Computed values

Within r²SCAN+rVV10, adsorbed W(CO)<sub>6</sub> on hydroxylated bixbyite-type In<sub>2</sub>O<sub>3</sub>(111), 3.4 bridging OH/nm² (intact molecule, surface coverage 0.56 nm^-2) (remark: a bond of the surface opens) is found to have a d<sub>min</sub>(O_ads-In_surf) of 2.29 angstrom, a d<sub>min</sub>(C_ads-O_surf) of 1.26 angstrom, a shortest O-H···O hydrogen bond length, from surface H to acceptor O of 2.04 angstrom, a maximum adsorption-induced C–O bond length change of 0.225 angstrom and a maximum adsorption-induced W–C bond length change of 0.191 angstrom.